Simulation summary

At the PET-MAD-S 1.6 (machine-learned potential) level, Cu3AsSe3S (R3m) (at 2 GPa) shows a mean atomic volume of 20 Å³/atom.
According to rVV10, trigonal TaBrCl (P3m1, #156) (remark: doubtful: the cells may be in different spin or electronic states, so their differences needn't come from the stated change) has a mean atomic volume of 21 Å³/atom.
According to rVV10, monoclinic CdSnGeO2Br2 (Cm, #8) has a mean atomic volume of 22 Å³/atom.
At the DFT-LDA level, monoclinic CuCdGaS3 (copper cadmium gallium sulfide) (Cm, #8) shows a mean atomic volume of 20 Å³/atom.
At the HSE06 hybrid DFT level, Zr2GaC (C2/m) shows a mean atomic volume of 17 Å³/atom.
According to r2SCAN+D4, orthorhombic MgZn3F8 (magnesium zinc fluoride) (Immm, #71) has a mean atomic volume of 11 Å³/atom.
At the DFT-LDA level, rhombohedral InGaNAs (R3m, #160) shows a mean atomic volume of 19 Å³/atom.
According to SCAN+rVV10, orthorhombic Al2STe2 (Imm2, #44) has a mean atomic volume of 29 Å³/atom.
According to SevenNet-0 (machine-learned potential), tetragonal InGa2AlSb4 (indium gallium aluminum antimonide) (I-42m, #121) has a mean atomic volume of 32 Å³/atom.
According to r2SCAN meta-GGA, CsRbTe (P4/nmm) (-3% biaxial strain in the (001) plane) has a mean atomic volume of 54 Å³/atom.
At the DFT-LDA level, tetragonal Sc3GaAlN5 (scandium gallium aluminum nitride) (I4mm, #107) shows a mean atomic volume of 10 Å³/atom.
At the r2SCAN+D4 level, trigonal InSiS3 (P-31m, #162) (-1% equibiaxial strain in (0001)) shows a mean atomic volume of 22 Å³/atom.